At the HISS level, PuB6 (P4/mmm, no. 123) shows a density of states within about 0.4 eV of the Fermi level of 0.149 states/eV per atom and a largest spin moment on one atom of 5.292 μB. According to DFT (r2SCAN), SrLi4Ge3 (P4/mmm, no. 123) has a calculated band gap of 0.0 eV. According to PBEsol+D3(BJ), Cu2CdSiS3Te (Cm, no. 8) (remark: doubtful: it includes the strain energy of another functional's geometry) has an energy of formation of -0.4 eV per atom. According to DFT (LDA), AgAuCu4 (C2/m, no. 12) (ε_[010] = -0.5%, uniaxial) has a density of states within about 0.4 eV of the Fermi level of 0.273 states/eV per atom.